Computed values

Within revPBE, W4MoN5 [Cm] is found to have a volume of 10.4 Å³/atom.